Simulation summary

PBEsol+DMFT gives a cadmium dopant on an aluminum site in rhombohedral AlCr₂ScS₆ in R3 (1 out of 4) a largest lasting moment of a d shell in the paramagnet of 3.091 μB and a largest instantaneous moment of a d shell of 3.309 μB.